First-principles data

crystal, space group, case, method, result
Pd7Sn3, C2/m, +2% isotropic strain within the (001) plane, r2SCAN, maximum distance from Sn to its first-shell neighbors 3.522 Å; strain perpendicular to the (001) plane -2.243 %
Ta2SnO6, C2/m, -1.6% isotropic strain within the (001) plane, r2SCAN, maximum distance from Sn to its first-shell neighbors 2.486 Å; strain perpendicular to the (001) plane 1.593 %
Ba3Zn2Sn4, C2/m, -1% isotropic strain within the (001) plane, r2SCAN, maximum distance from Sn to its first-shell neighbors 2.913 Å; strain perpendicular to the (001) plane 0.500 %
tin(IV) sulfide (SnS2), P21/c, -3% isotropic strain within the (100) plane, HSE06+D3, maximum distance from Sn to its first-shell neighbors 2.413 Å; strain perpendicular to the (100) plane 1.745 %